Compound, Space group, Functional, Result
Cs3RbNi2O4, Amm2, PET-OMat-S (machine-learned potential), compression modulus 24 GPa
Cd2AgZn, P4mm, DFT (PBEsol), C44 19.61 GPa; directionally averaged bare plasma frequency 8.583 eV; in-plane Drude plasma frequency 8.565 eV; intraband plasma frequency ωp (E ∥ c) 8.620 eV; ρ0λ averaged over transport directions 9.645 10⁻¹⁶ Ω m²; ab-plane ρ × λ 9.693 10⁻¹⁶ Ω m²